* rhombohedral Sc5SeP4 (space group R-3m, no. 166): PBEsol elastic constant C33 164.8 GPa, elastic constant C44 82.03 GPa, Poisson's ratio (Hill average) 0.228, longitudinal speed of sound in a polycrystal 7.007 km/s, transverse speed of sound in a polycrystal 4.159 km/s, elastic Debye temperature 519.2 K
* orthorhombic In3S (space group Imm2, no. 44): HSE06 (remark: doubtful: it relaxed to a cell whose proportions differ from the given one's by over 8%) calculated band gap 0.00 eV